DFT results

Cr3Mo3Ge2 in R-3, 2/2 SL by SevenNet-0 (machine-learned potential) -> modulus of rigidity (Hill average) 54.36 GPa, Hill Young's modulus EH 149.7 GPa, νH 0.377, longitudinal acoustic velocity (polycrystalline average) 5.569 km s⁻¹, transverse elastic wave velocity in the polycrystal 2.479 km s⁻¹, elastic Debye temperature θD 347.0 K
ScAgCdP2 in P3m1 by BEEF-vdW (remark: doubtful) -> average electron effective mass 0.19 m_0
Sn2Zn2TeSSe2 in P3m1, 1/1 SL by M06-HF (remark: doubtful) -> calculated band gap 4.43 eV
ZrSnSi2O8 in P2/c, 2 + 2 superlattice by rigid-ion Morse (force field) -> incompressibility 228 GPa